DFT results

We ran HSE06 on Nb3Al5 (space group Cmmm) and found that its N(E) within ~0.2 eV of E_F is 0.345 states/eV per atom. We ran HSE06 on Au5Ag (space group Cmmm) (+1% uniaxial strain along [010], other dimensions held) and found that its N(E) within ~0.2 eV of E_F is 0.224 states/eV per atom. We ran LDA on MgHfZnGa (space group Pmmm) (+1.5% (010) biaxial strain) and found that its N(E) within ~0.2 eV of E_F is 0.347 states/eV per atom and its avg. Fermi velocity v_F is 6.076 10⁵ m/s. We ran LDA on CaYPt2 (space group P4/mmm) (under uniaxial strain of -0.75% in the [001] direction) and found that its N(E) within ~0.2 eV of E_F is 0.398 states/eV per atom, its avg. Fermi velocity v_F is 7.417 10⁵ m/s, its E(ε) − E(0) is 0.291 meV/atom and its uniaxial stress (tension positive) is -0.630 GPa. We ran PBEsol on W2IrNi (space group Pmm2) (under uniaxial strain of +3% in the [100] direction) and found that its N(E) within ~0.2 eV of E_F is 0.639 states/eV per atom, its avg. Fermi velocity v_F is 4.221 10⁵ m/s and its uniaxial stress (tension positive) is 12.85 GPa. When MgYSn2 (space group P4/mmm) is calculated with HSEsol (remark: doubtful: the k-mesh, or the interpolation on it, may be too coarse), the N(E) within ~0.2 eV of E_F is 0.456 states/eV per atom and the avg. Fermi velocity v_F is 6.812 10⁵ m/s. We ran LDA (VWN) on Co4Zn (space group I4/m) (P = 4 GPa) and found that its N(E) within ~0.2 eV of E_F is 1.245 states/eV per atom, its spin polarization ratio near the Fermi energy is -66.68 % and its largest on-site spin moment is 1.494 Bohr magnetons. When Y3IrNi2Al3 (space group P-62m) (at the lattice parameters of Y3IrPd2Al3) is calculated with LDA, the N(E) within ~0.2 eV of E_F is 0.786 states/eV per atom. We ran optB86b-vdW on AuAsTe4 (space group C2/m) (uniaxially strained by +1.5% along [100], zero transverse strain) and found that its N(E) within ~0.2 eV of E_F is 0.508 states/eV per atom. When VIr3 (space group P63/mmc) is calculated with mBEEF (remark: doubtful), the N(E) within ~0.2 eV of E_F is 0.335 states/eV per atom. We ran rev-vdW-DF2 on BaRh2O6 (space group P-31m) (at the lattice parameters of CaRh2O6) and found that its N(E) within ~0.2 eV of E_F is 0.601 states/eV per atom. We ran LDA on LaSnC (space group P4/nmm) and found that its N(E) within ~0.2 eV of E_F is 0.619 states/eV per atom.